Simulation summary

Crystal  Symmetry  Case  Method  Remark  Result  measured
ordered W<sub>0.75</sub>Mo<sub>0.25</sub>Fe<sub>2</sub>  P3m1, #156  under biaxial strain of -1% in the (10-10) plane  PBE  doubtful  c-axis lattice parameter 7.701 angstrom; volumetric mass density 12.56 g/cm³; mean distance to the closest neighbouring atom 2.425 angstrom; minimum first-shell distance around Fe 2.251 angstrom; maximum first-shell bond length around iron 2.396 angstrom; strain along the (10-10) plane normal 0.688 %  -
Sn<sub>4</sub>ZnTe<sub>5</sub>  I4/mmm, #139  -  PET-OMAD-S (machine-learned potential)  -  bulk elastic modulus 45 GPa  -
antimony trisulfide (Sb<sub>2</sub>S<sub>3</sub>)  C2/c, #15  pressure: 2 GPa  PBE+D3(BJ)  -  unit-cell edge length a 9.443 angstrom; length of lattice vector b 7.278 angstrom; c-axis lattice parameter 6.772 angstrom; volumetric mass density 5.074 g/cm³; mean distance to the closest neighbouring atom 2.516 angstrom; avg. NN distance at the S site (8 neighbors) 3.099 angstrom  Sb2S3 (orthorhombic, Pnma) at ambient pressure: density = 4.6 g/cm³
SnSi<sub>2</sub>  I4/mmm, #139  pressure: 3 GPa  GFN1-xTB (tight binding)  -  volume 16.4 Å³ per atom  -
Cs2 F6 In1 Rb1  Fm-3m  -  PBEsol  -  hole eff. mass (directional harmonic avg.) 1.778 m0  -
V<sub>3</sub>MnAu<sub>4</sub>O<sub>12</sub>  Cm, #8  -  PBE+U  -  formation energy -1.38 eV atom⁻¹  -
wurtzite CdSe  P63mc  +1.5% biaxial strain in the (0001) plane, other dimensions held  vdW-DF-C09  without LO-TO splitting  highest optical phonon frequency at Γ 184 cm⁻¹  -
GaSbBN<sub>3</sub>  P3m1, #156  -  PBE  -  volume 11.1 Å³ per atom  -